Crystal & Symmetry & Case & Functional & Remark & γ$_{surf}$ [J m-2] \\
\hline
rutile tin(IV) oxide & P4$_2$/mnm & (001) face, 6.5 Å thick & PET-MAD-S 1.6 (machine-learned potential) & - & 1.98 \\
AgCo & P$\bar{6}$m2 & (11$\bar{2}$0) face, 9.5 Å thick & EAM (force field) & - & 1.23 \\
nickeline (nickel monoarsenide) & - & (11$\bar{2}$0) face, 5.5 Å thick & revPBE+SOC & doubtful: it includes the strain energy of another functional's geometry & 0.86 \\
Zr2N2S & P63/mmc & (11-20) surface, 3.6 Å film & DFT-r2SCAN & doubtful: it includes the strain energy of another functional's geometry & 1.44 \\
CoTa$_2$ & I4/mcm & (101) face, 3.9 Å thick & EAM (force field) & - & 2.29 \\
magnesium dicarbide & I4/mmm & (001) face, 16.9 Å thick & SCAN & doubtful: it includes the strain energy of another functional's geometry & 1.13 \\
Zn$_2$CdS$_3$ & I$\bar{4}$m2 & (100) face, 3.9 Å thick & PBE+U & doubtful: it includes the strain energy of another functional's geometry & 0.31 \\
titanium monoaluminide & P$\bar{6}$m2 & (11$\bar{2}$0) face, 10.0 Å thick & DFT-PBEsol & - & 1.65 \\